clean NiAl(110), surface Al atom (bonded to 6 Ni and 2 Al, and to O of the adsorbate; 0.2 Å above the adsorbate-free surface's top heavy atom) beside intact adsorbed EtOH, coverage = 1.08/nm2 by r2SCAN+rVV10 -> shortest Al–Ni bond length 2.50 Å, length of the longest aluminum–nickel bond 2.67 Å, minimum Al–Al bond length 2.87 Å, maximum bond distance r$_{max}$(Al–Al) 2.88 Å, r(Al_surf–O_ads) 1.98 Å